DFT results

InGaZnO4 quenched into the amorphous state at 3 K ps⁻¹, O atom (bonded to 1 In, 1 Ga and 2 Zn; 3.35 Å from the defect) at interstitial H (charge -1; as a hydroxyl; nearest metals Ga at 2.4 Å, Ga at 2.5 Å, Zn at 2.5 Å, Ga at 2.6 Å and In at 2.7 Å) by LAK on r2SCAN geometries (remark: such values missed their lab check; a learned potential made the glass; metals trap two of the electrons, and in HSE06 such forms are almost never as stable as charge +1; includes a lasting rearrangement of the glass; the sign means little, as η is near 1) => ¹⁷O NMR quadrupolar coupling parameter C_Q -2.13 MHz